Simulation summary

Ag2As2Cs3K (space group Pm, monoclinic) by hybrid DFT (HSE06) → calculated bandgap 1.5 eV
CPbSi8 (space group R3m, rhombohedral) by DFT-PBEsol → formation energy per atom 0.4 eV atom⁻¹
LaO4Y2 (space group Cmcm, orthorhombic) by DFT-PBEsol → bulk modulus B0 152 GPa
Au4CoRu4 (space group I4/mmm, tetragonal) by hybrid DFT (HSE06) → calculated bandgap 0.0 eV
HfFe4Pd (space group F-43m) by PET-OMat-S (machine-learned potential) → longitudinal sound speed in the polycrystalline material 4.717 km/s, transverse acoustic velocity vT in polycrystalline form 2.730 km/s, Debye characteristic temperature from elastic data 379.0 K
Ta6W (space group C2/m, monoclinic), biaxially strained by +4.5% in the (010) plane, cell otherwise fixed by EAM (force field) → strain energy 93.52 meV per atom, average in-plane stress (σxx + σyy)/2 (tensile > 0) 17.25 GPa
LiNbO3-type zinc metagermanate (space group R3c, rhombohedral), under 4.5 GPa pressure by DFT-PBEsol → average electron effective mass 0.23 m₀
carbon diselenide (CSe2) (space group P42/mnm, tetragonal), under 4.5 GPa pressure by HSE06+D3 → calculated bandgap 1.9 eV